First-principles data

* Ba2SrHf3O9 (P4/mmm): r²SCAN crystal density 8.102 g cm⁻³, mean NN distance 2.236 Å, cell parameter a 4.144 Å, c-axis lattice parameter 12.43 Å, average distance from the Hf site to its 6 nearest neighbors 2.072 Å
* cubic Co1 Nb1 (No. 221): DFT-LDA magnetic moment 0.00 μB per atom
* monoclinic Al3 As2 Ga1 P2 (No. 6), +1.6% uniaxial strain along [001]: GGA-PBEsol (remark: doubtful) CBM effective mass 0.31 mₑ
* orthorhombic Ga1 In3 P3 Sb1 (No. 25), +1.12% shear strain between [001] and [100]: GGA-PBEsol calculated VBM–CBM gap 0.00 eV
* tetragonal Ag2 F5 Li3 (No. 139), at 6 GPa: GGA-PBEsol cell parameter a 2.861 Å, c-axis lattice parameter 23.60 Å, crystal density 5.699 g cm⁻³, mean NN distance 1.996 Å, smallest first-neighbour distance of silver 2.305 Å, longest Ag bond length in the first coordination shell 2.305 Å
* NiMnSb (I-4m2), on the lattice of CuMnSb: GGA-PBEsol mean NN distance 2.588 Å, average distance from the Ni site to its 8 nearest neighbors 2.588 Å
* orthorhombic Si3 Sn7 (No. 44): r²SCAN+SOC N(E) within ~0.2 eV of E_F 0.481 states/eV per atom
* SnSi2 (P3m1), on the lattice of GeSi2: GGA-PBE N(E) within ~0.4 eV of E_F 0.093 states/eV per atom
* monoclinic Ge1 O4 Si1 (No. 5), -3% biaxial strain in the (001) plane: GGA-PBEsol calculated VBM–CBM gap 4.31 eV
* tetragonal Ge1 Hf2 O8 Si1 (No. 115): GGA-PBEsol crystal density 3.373 g cm⁻³, mean NN distance 1.721 Å, cell parameter a 5.880 Å, c-axis lattice parameter 8.338 Å, average distance from the Hf site to its 4 nearest neighbors 1.922 Å
* Fe3Pt (Pm-3m): DFT-LDA (remark: doubtful) N(E) within ~0.2 eV of E_F 1.488 states/eV per atom, average electron speed at the Fermi level 3.687 10⁵ m/s
* tetragonal Ge1 O2 Sn1 (No. 129): rev-vdW-DF2 formation enthalpy -1.33 eV atom⁻¹
* tetragonal Nb1 S5 Ta1 (No. 107): DFT-LDA N(E) within ~0.2 eV of E_F 0.444 states/eV per atom
* WS2, sheet: GGA-PBEsol mean NN distance 2.408 Å, distance between the outermost atomic planes 3.481 Å, cell parameter a 3.151 Å, lattice parameter b 5.659 Å, average distance from the S site to its 3 nearest neighbors 2.432 Å
* monoclinic Hf2 S8 Ti1 Zr1 (No. 10): PET-OMat-S+D3(BJ) (machine-learned potential) formation enthalpy -1.61 eV atom⁻¹
* monoclinic Hf1 Mo1 O5 (No. 12), Cm order with 86% unlike pairs: r²SCAN (remark: doubtful) hole effective mass m_h* harmonically averaged over directions 1.981 mₑ